First-principles data

Compound, Symmetry, Theory, Result
Sr-Mg-Pd compound SrMgPd, #62, r2SCAN meta-GGA, elastic constant (C11) 78.2 GPa; elastic constant (C12) 34.3 GPa; elastic constant (C13) 26.2 GPa; elastic constant (C22) 68.4 GPa; elastic constant (C23) 40.4 GPa; elastic constant (C33) 58.3 GPa
lanthanum tin oxide (La6SnO12), #2, r2SCAN meta-GGA, elastic constant (C44) 57.1 GPa; elastic constant (C55) 46.5 GPa; elastic constant (C66) 51.1 GPa; elastic constant (C14) 1.8 GPa; elastic constant (C15) -8.6 GPa; elastic constant (C16) 3.6 GPa
Cd2FeGeO4, P1, r2SCAN+U, elastic constant (C24) 1.4 GPa; elastic constant (C25) -0.9 GPa; elastic constant (C26) 8.6 GPa; elastic constant (C34) 7.1 GPa; elastic constant (C35) -9.4 GPa; elastic constant (C36) 10.0 GPa
KSrAs, Pnma, r2SCAN+rVV10, elastic constant (C44) 15.3 GPa; elastic constant (C55) 16.3 GPa; elastic constant (C66) 15.8 GPa
Ti-Nb-Zn compound Ti3NbZn, #12, r2SCAN meta-GGA, elastic constant (C46) 9.1 GPa
V-Mo-Ru compound V3Mo2Ru, #123, r2SCAN meta-GGA, elastic constant (C11) 434 GPa; elastic constant (C12) 165 GPa; elastic constant (C13) 153 GPa; elastic constant (C33) 440 GPa; elastic constant (C44) 54.7 GPa; elastic constant (C66) 74.6 GPa
LaAlGe2, P-3m1, r2SCAN meta-GGA, elastic constant (C11) 101 GPa; elastic constant (C12) 65.4 GPa; elastic constant (C13) 46.0 GPa; elastic constant (C33) 123 GPa; elastic constant (C44) 47.2 GPa; elastic constant (C14) 12.7 GPa
β-NiZn, #221, r2SCAN meta-GGA, elastic constant (C11) 186 GPa; elastic constant (C12) 163 GPa; elastic constant (C44) 123 GPa
La5Rh, C2/m, r2SCAN meta-GGA, elastic constant (C46) -2.4 GPa
VCoSi, Pnma, r2SCAN meta-GGA, elastic constant (C11) 336 GPa; elastic constant (C12) 137 GPa; elastic constant (C13) 114 GPa; elastic constant (C22) 255 GPa; elastic constant (C23) 137 GPa; elastic constant (C33) 396 GPa
zirconium titanium selenide (Zr2TiSe6), #12, r2SCAN+rVV10, elastic constant (C46) 16.3 GPa
magnesium rhodium aluminum silicide (Mg4Rh2AlSi), #187, r2SCAN meta-GGA, elastic constant (C11) 190 GPa; elastic constant (C12) 95.4 GPa; elastic constant (C13) 51.6 GPa; elastic constant (C33) 108 GPa; elastic constant (C44) 61.6 GPa
BaMn(SeO4)2, #148, r2SCAN+U, elastic constant (C15) 0.1 GPa
CsS2O4, #14, r2SCAN meta-GGA, elastic constant (C11) 28.7 GPa; elastic constant (C12) 8.8 GPa; elastic constant (C13) 9.5 GPa; elastic constant (C22) 20.9 GPa; elastic constant (C23) 5.4 GPa; elastic constant (C33) 26.2 GPa
bismuth zinc oxide (Bi4ZnO9), #13, r2SCAN meta-GGA, elastic constant (C46) 1.6 GPa
C3H4N3ORbS3, #2, r2SCAN+rVV10, elastic constant (C24) -4.5 GPa; elastic constant (C25) 1.9 GPa; elastic constant (C26) -3.6 GPa; elastic constant (C34) 5.1 GPa; elastic constant (C35) -13.3 GPa; elastic constant (C36) -3.6 GPa
CsTa3O6(SeO3)2, #164, r2SCAN meta-GGA, elastic constant (C11) 204 GPa; elastic constant (C12) 71.3 GPa; elastic constant (C13) 23.5 GPa; elastic constant (C33) 37.1 GPa; elastic constant (C44) 18.1 GPa; elastic constant (C14) 6.3 GPa
scandium cobalt boride (ScCo3B2), #191, r2SCAN meta-GGA, elastic constant (C11) 409 GPa; elastic constant (C12) 110 GPa; elastic constant (C13) 157 GPa; elastic constant (C33) 368 GPa; elastic constant (C44) 163 GPa
erbium silicide (ErSi), #62, r2SCAN meta-GGA, elastic constant (C44) 67.8 GPa; elastic constant (C55) 69.5 GPa; elastic constant (C66) 103 GPa
magnesium zinc manganese oxide (MgZn2Mn3O8), #1, r2SCAN+U, elastic constant (C11) 290 GPa; elastic constant (C12) 103 GPa; elastic constant (C13) 100 GPa; elastic constant (C22) 277 GPa; elastic constant (C23) 114 GPa; elastic constant (C33) 209 GPa
Au2SbF8, #12, r2SCAN+rVV10, elastic constant (C44) 10.5 GPa; elastic constant (C55) 36.1 GPa; elastic constant (C66) -0.1 GPa; elastic constant (C15) 18.9 GPa; elastic constant (C25) -1.0 GPa; elastic constant (C35) 10.6 GPa
beryllium arsenide (BeAs2), #14, r2SCAN meta-GGA, elastic constant (C11) 130 GPa; elastic constant (C12) 45.8 GPa; elastic constant (C13) 36.5 GPa; elastic constant (C22) 147 GPa; elastic constant (C23) 21.2 GPa; elastic constant (C33) 157 GPa
CaCuN, P42/mmc, r2SCAN meta-GGA, elastic constant (C11) 263 GPa; elastic constant (C12) 50.5 GPa; elastic constant (C13) 49.3 GPa; elastic constant (C33) 141 GPa; elastic constant (C44) 41.8 GPa; elastic constant (C66) 34.4 GPa
Bi5O2S5, #12, r2SCAN meta-GGA, elastic constant (C44) 6.6 GPa; elastic constant (C55) 14.7 GPa; elastic constant (C66) 30.6 GPa; elastic constant (C15) 1.4 GPa; elastic constant (C25) 2.6 GPa; elastic constant (C35) 2.9 GPa
Mg4HfPd5, P4/mmm, r2SCAN meta-GGA, elastic constant (C11) 101 GPa; elastic constant (C12) 75.1 GPa; elastic constant (C13) 102 GPa; elastic constant (C33) 133 GPa; elastic constant (C44) 53.9 GPa; elastic constant (C66) 61.3 GPa
MoSeCl3, #15, r2SCAN+U+rVV10, elastic constant (C44) 5.6 GPa; elastic constant (C55) 20.2 GPa; elastic constant (C66) 3.0 GPa; elastic constant (C15) -4.1 GPa; elastic constant (C25) -1.9 GPa; elastic constant (C35) -10.7 GPa
Sr2MgRh3Zn4, P-4m2, r2SCAN meta-GGA, elastic constant (C11) 108 GPa; elastic constant (C12) 48.1 GPa; elastic constant (C13) 72.7 GPa; elastic constant (C33) 112 GPa; elastic constant (C44) 31.8 GPa; elastic constant (C66) 27.4 GPa
NbNi8, I4/mmm, r2SCAN meta-GGA, elastic constant (C11) 365 GPa; elastic constant (C12) 113 GPa; elastic constant (C13) 188 GPa; elastic constant (C33) 299 GPa; elastic constant (C44) 131 GPa; elastic constant (C66) 56.7 GPa
Hf3TiSb2As2, #156, r2SCAN meta-GGA, elastic constant (C11) 170 GPa; elastic constant (C12) 80.7 GPa; elastic constant (C13) 92.9 GPa; elastic constant (C33) 191 GPa; elastic constant (C44) 110 GPa; elastic constant (C14) 3.8 GPa
C6H12CaO14P2, #2, r2SCAN+rVV10, elastic constant (C44) 12.0 GPa; elastic constant (C55) 26.8 GPa; elastic constant (C66) 14.2 GPa; elastic constant (C14) -1.9 GPa; elastic constant (C15) -10.1 GPa; elastic constant (C16) -0.2 GPa
Ca2ScHfBi4, P2/m, r2SCAN+rVV10, elastic constant (C46) 18.1 GPa
Ca2Ir2Sn, C2/c, r2SCAN meta-GGA, elastic constant (C11) 168 GPa; elastic constant (C12) 58.8 GPa; elastic constant (C13) 85.2 GPa; elastic constant (C22) 108 GPa; elastic constant (C23) 56.7 GPa; elastic constant (C33) 154 GPa